Calculated properties

With GGA-PBEsol, we obtain for NaNbO3 [Pm] a D_calc of 4.404 g/cm^3, a mean NN distance of 2.013 Å, an a of 3.947 Å, a b lattice parameter of 3.911 Å, a c lattice constant of 4.003 Å and a conventional-cell β of 90.46 deg. Experiment gives NaNbO3 (lueshite, Pbcm) a density of 4.44 g/cm³.
Calculations on Li2 Ti1 [P63/mmc] with GGA-PBE yield a D_calc of 1.995 g/cm^3, a mean NN distance of 2.727 Å, an a of 5.215 Å, a c lattice constant of 8.726 Å and an avg. 1NN shell distance (Li site) of 2.832 Å.
With GGA-PBEsol, we obtain for CdMgTe2 [P3m1] a D_calc of 4.809 g/cm^3, a mean NN distance of 2.796 Å, an a of 4.576 Å, a c lattice constant of 7.463 Å and an average of the 4 shortest interatomic distances from the Mg site of 2.789 Å.
Calculations on In4AlP4Bi [Cm] with GGA-PBE yield a D_calc of 4.954 g/cm^3, a mean NN distance of 2.546 Å, an a of 22.23 Å, a b lattice parameter of 4.240 Å, a c lattice constant of 6.043 Å and a conventional-cell β of 105.4 deg.
Calculations on ordered AuCl0.5I0.5 [P4mm] with PBE+D3(BJ) yield a D_calc of 9.188 g/cm^3, a mean NN distance of 2.823 Å, an a of 4.069 Å, a c lattice constant of 6.073 Å and an average of the 8 shortest interatomic distances from the Au site of 2.857 Å.
With GGA-PBE, we obtain for Ba1 Ca1 Hf2 O6 [P4/mmm] a D_calc of 7.316 g/cm^3, a mean NN distance of 2.245 Å, an a of 5.874 Å, a c lattice constant of 4.147 Å and an average of the 6 shortest interatomic distances from the Hf site of 2.076 Å.
With GGA-PBE, we obtain for Ca1 Se2 Sn1 [R-3m] a D_calc of 4.763 g/cm^3, a mean NN distance of 3.006 Å, an a of 4.259 Å, a c lattice constant of 21.09 Å and an average of the 6 shortest interatomic distances from the Ca site of 2.989 Å.
Calculations on Cr1 Li6 O8 Si1 [Pm] with GGA-PBE (remark: doubtful) yield a D_calc of 2.450 g/cm^3, a mean NN distance of 1.747 Å, an a of 4.998 Å, a b lattice parameter of 6.264 Å, a c lattice constant of 5.405 Å and a conventional-cell β of 90.00 deg.
With GGA-PBE, we obtain for Fe3 N1 Pd1 [Pm-3m] (+2.4% (001) biaxial strain) a D_calc of 8.089 g/cm^3, a mean NN distance of 2.095 Å, a minimum distance from N to its nearest neighbors of 1.893 Å, a d_max from N to its first coordination shell of 1.975 Å and a lattice strain perpendicular to the (001) planes of -1.847 %.
Calculations on Ca1 Cd1 F1 P1 [P4/nmm] with r²SCAN yield a D_calc of 4.557 g/cm^3, a mean NN distance of 2.526 Å, an a of 4.105 Å, a c lattice constant of 8.754 Å and an average of the 4 shortest interatomic distances from the Ca site of 2.373 Å.
With rVV10, we obtain for Bi1 Ge1 Sb3 Se7 [P3m1] a D_calc of 5.978 g/cm^3, a mean NN distance of 2.884 Å, an a of 4.137 Å, a c lattice constant of 22.48 Å and an avg. 1NN shell distance (Se site) of 2.953 Å.
With GGA-PBEsol, we obtain for columbium [Im-3m] (+1.5% (001) biaxial strain) a D_calc of 8.715 g/cm^3, a mean NN distance of 2.844 Å, a minimum distance from Nb to its nearest neighbors of 2.844 Å, a d_max from Nb to its first coordination shell of 2.844 Å and a lattice strain perpendicular to the (001) planes of -1.721 %. Experimentally, unstrained Nb (cubic, Im-3m) has a density of 8.57 g/cm³ (298 K).
Calculations on MnAu [R-3m] with GGA-PBEsol (remark: not the ground state) yield a D_calc of 13.01 g/cm^3, a mean NN distance of 2.735 Å, an a of 2.943 Å, a c lattice constant of 12.86 Å and an average of the 12 shortest interatomic distances from the Au site of 2.839 Å.
With GGA-PBE, we obtain for manganese(II) metavanadate [C2/m] (P = 8 GPa) a D_calc of 4.409 g/cm^3, a mean NN distance of 1.764 Å, a minimum distance from V to its nearest neighbors of 1.707 Å, a d_max from V to its first coordination shell of 2.109 Å and a volumetric change of -22.50 %.
With GGA-PBE, we obtain for calcite-type cobaltous carbonate (collinear AFM, moments changing sign from one (10-10) plane to the next) a D_calc of 4.146 g/cm^3 and a mean NN distance of 1.463 Å. In the lab, CoCO3 (R-3c) shows a density of 4.13 g/cm³ (288 to 298 K).
With r²SCAN, we obtain for ordered CdSe0.5Te0.5 [P3m1] a D_calc of 5.591 g/cm^3, a mean NN distance of 2.706 Å, an a of 4.488 Å, a c lattice constant of 7.344 Å and a minimum nearest-neighbour distance for Cd of 2.659 Å.